Simulation summary

Calculations on AgNaGeS$_{3}$ [P2$_{1}$, No. 4] with DFT-r2SCAN yield a mean distance from Ag to its 4 nearest neighbours of 2.560 Å and a mean distance from Na to its 4 nearest neighbours of 2.774 Å.